{"compound": "a-InGaZnO4 model prepared by cooling at 270 K/ps", "system": "In atom (with a share of the trapped electrons; neighbours O at 2.10, 2.19 and 2.23 Å; nearest metal Zn at 2.65 Å; 2.6 Å from the defect) at interstitial H (charge -1; as a hydroxyl; nearest metals Ga at 2.4 Å, In at 2.6 Å, In at 2.6 Å, Zn at 3.0 Å and Ga at 3.2 Å)", "method": "LAK ΔSCF on r²SCAN geometries", "remark": "not checked against measurements; a learned potential made the glass; it may ionize in a larger cell; metals trap two of the electrons, and in HSE06 such forms are almost never as stable as charge +1; includes a lasting rearrangement of the glass; without the cell's charged background, about 0.2 eV higher per unit of positive charge", "core-level In 3d binding-energy shift (relative to its element's mean in the defect-free film) [eV]": -0.77}